Simulation summary

## orthorhombic Cs2AgI5 (Fmmm)
HSE06 hybrid DFT results
calculated minimum vertical gap between the valence and conduction bands: 1.79 eV
calculated band gap including spin-orbit coupling: 1.71 eV
calculated smallest same-k valence-to-conduction gap with SOC: 1.76 eV

## cubic AcAg3Sc4O12 (Im-3)
r2SCAN meta-GGA results
calculated minimum vertical gap between the valence and conduction bands: 1.54 eV
calculated band gap including spin-orbit coupling: 1.35 eV

## triclinic MnTa3(PO4)6 (P1)
HSE06 hybrid DFT results
calculated minimum vertical gap between the valence and conduction bands: 3.09 eV
calculated band gap including spin-orbit coupling: 3.04 eV

## monoclinic ScSe2 (C2/m)
r2SCAN meta-GGA results
calculated minimum vertical gap between the valence and conduction bands: 1.46 eV